We ran r2SCAN on TmSc3O6 (space group I212121) and found that its ΔE_f is -3.88 eV atom⁻¹.